DFT results

Within r2SCAN, the (212) facet of Nb2RuB2 (niobium ruthenium boride) (No. 128) is found to have a surface energy per unit area of 2.85 J m-2. The (201) facet of LaSnO (lanthanum tin oxide) (No. 129) was studied in r2SCAN+rVV10, where its surface energy per unit area equals 0.88 J m-2. Within r2SCAN, NiGeTeO6 (0001) (No. 163) is found to have a surface energy per unit area of 0.79 J m-2. The (-111) facet of Zr-Mn-Ni compound Zr3Mn2Ni4 (No. 2) was studied in r2SCAN, where its surface energy per unit area equals 2.03 J m-2. Within r2SCAN, the (101) facet of CaAgSb (calcium silver antimonide) (No. 62) is found to have a surface energy per unit area of 0.73 J m-2. Within r2SCAN+rVV10, Rb3Bi2I6Br3 (01-12) (No. 164) is found to have a surface energy per unit area of 0.16 J m-2. The (100) surface of KSrBi2 (C2/m) was studied in r2SCAN, where its surface energy per unit area equals 0.19 J m-2. Within r2SCAN, the (101) facet of Ba2SrIn2O6 (barium strontium indium oxide) (No. 139) is found to have a surface energy per unit area of 0.85 J m-2. Within r2SCAN, the (10-10) facet of Ti-Cu-Al compound Ti3Cu4Al2 (No. 164) is found to have a surface energy per unit area of 1.91 J m-2. corundum-type titanium sesquioxide (11-20) was studied in r2SCAN+rVV10, where its surface energy per unit area equals 1.68 J m-2. Within r2SCAN+rVV10, the (102) facet of Li2Sr2Nb3O10 (lithium strontium niobium oxide) (No. 139) is found to have a surface energy per unit area of 1.30 J m-2. Within r2SCAN, the (20-23) surface of ZrBeB (P63/mmc) is found to have a surface energy per unit area of 2.63 J m-2. Within r2SCAN, the (001) surface of Pt3SnBi5 (P2/m) is found to have a surface energy per unit area of 0.62 J m-2. The (0001) surface of Ca2Mg2Al15 (R-3m) was studied in r2SCAN, where its surface energy per unit area equals 0.79 J m-2. Within r2SCAN, the (10-11) surface of Sc2Fe3Al (P63/mmc) is found to have a surface energy per unit area of 1.96 J m-2. The (10-14) surface of V3N2 (R-3c) was studied in r2SCAN, where its surface energy per unit area equals 2.53 J m-2. Within r2SCAN+rVV10, the (101) facet of K2Pb2Te3 (potassium lead telluride) (No. 15) is found to have a surface energy per unit area of 0.30 J m-2. The (31-1) surface of TiNbC2 (C2/m) was studied in r2SCAN, where its surface energy per unit area equals 1.63 J m-2. Within r2SCAN, the (110) facet of FeCoSi2 (iron cobalt silicide) (No. 4) is found to have a surface energy per unit area of 2.23 J m-2. Within r2SCAN, the (100) surface of CdIn2Se2S2 (F-43m) (remark: may be polar) is found to have a surface energy per unit area of 0.50 J m-2. Within r2SCAN, the (211) surface of Er3Ni6Si2 (Im-3m) (no spin) is found to have a surface energy per unit area of 1.99 J m-2. Within r2SCAN, Ni16GeP5 (1-10) (No. 2) (no spin) is found to have a surface energy per unit area of 1.89 J m-2. Within r2SCAN, ordered Mg0.5Cd0.5SnAs2 (103) (No. 82) is found to have a surface energy per unit area of 0.69 J m-2. The (015) facet of ZrSnSe4 (zirconium tin selenide) (No. 44) was studied in r2SCAN+rVV10, where its surface energy per unit area equals 0.27 J m-2. Within r2SCAN, the (121) facet of Zr2V3Si4 (zirconium vanadium silicide) (No. 62) is found to have a surface energy per unit area of 2.30 J m-2. Within r2SCAN+rVV10, the (001) facet of Hg5Ga2Se8 (mercury gallium selenide) (No. 119) is found to have a surface energy per unit area of 0.32 J m-2. Within r2SCAN, hcp yttrium (20-23) (No. 194) is found to have a surface energy per unit area of 1.06 J m-2. Within r2SCAN, the (011) facet of Zr-Mo-Mn compound ZrMoMn (No. 63) is found to have a surface energy per unit area of 2.40 J m-2. Within r2SCAN+U, the (100) surface of NiSb2O4 (P42/mbc) is found to have a surface energy per unit area of 0.49 J m-2. The (211) facet of Co-Pt compound Co24Pt5 (No. 217) was studied in r2SCAN, where its surface energy per unit area equals 2.39 J m-2. Within r2SCAN, the (201) facet of tetrataenite (FeNi) is found to have a surface energy per unit area of 2.56 J m-2. ordered MgGa2SiSb0.125As3.875 (221) (No. 8) was studied in r2SCAN, where its surface energy per unit area equals 0.71 J m-2.